DFT results

Compound & System & Theory & Remark & Result \\
\hline
interstitial O near the interface of amorphous SiO2 on amorphous InGaZnO4 & 5.1 Å into the amorphous InGaZnO4 from interface 1, bonded to 1 O at charge +2, bonded to 1 Ga + 1 In + 1 Zn at charge 0 & HSE06 & one site in one model; includes a wider rearrangement of the stack; the defect moves or rebonds away from this site; not converged with the cell's size; its depth differs with its charge; this method missed its lab check & spacing of the (q/q−1) and (q+1/q) charge transition levels, U_eff = ε(q/q−1) − ε(q+1/q), at q = +1 -0.45 eV \\
near-interfacial H_i defect in an a-HfO2/a-SiO2 stack & depth of 4.0 Å in amorphous HfO2 from interface 1, 1 O neighbor(s) in charge state +2, 3 Hf neighbor(s) in charge state -1 & TASK & one site in one model; the H stays a proton, with its electrons on the stack's own atoms; its depth differs with its charge; the same calculation in HSE06 missed its lab check & spacing of the (q/q−1) and (q+1/q) charge transition levels, U_eff = ε(q/q−1) − ε(q+1/q), at q = 0 -3.61 eV \\